Computed values

## [Co(C₂H₇NO)₂(H₂O)₂]2+ cation in aqueous media, octahedral, quartet, ligand bound by 2 alcohol OH and 2 amine N, protonated at coordinated alcohol O ×2; ligand, in any protonation state: ethanolamine
B3LYP-D4/C-PCM with 12 explicit outer waters results
mean bond length from Co to the ligand's amine N: 2.119 Å
mean bond length from Co to the ligand's alcohol OH: 2.220 Å
mean bond length from Co to water: 2.149 Å
number of hydrogen bonds donated to the outer waters: 7
number of hydrogen bonds accepted from the outer waters: 4

## [Co(N₂H₄)(H₂O)₅]2+ cation in aqueous media, octahedral, quartet, ligand bound by 1 amine N; ligand, in any protonation state: hydrazine
B3LYP-D4/C-PCM with 12 explicit outer waters results
mean bond length from Co to the ligand's amine N: 2.156 Å
mean bond length from Co to water: 2.153 Å
number of hydrogen bonds donated to the outer waters: 11
number of hydrogen bonds accepted from the outer waters: 5